Computed values

Q: What does DFT-LDA give for CuSnSb2 in I-42d?
A: The D(E) averaged from about 0.2 eV below to about 0.2 eV above EF is 0.520 states/eV per atom.

Task: estimate the DFT (PBEsol) result for a (001) slab of iridium platinum germanide (Ir2PtGe4) in C2/m (5.6 Å film).
Answer: D(E) averaged from about 0.2 eV below to about 0.2 eV above EF 0.632 states/eV per atom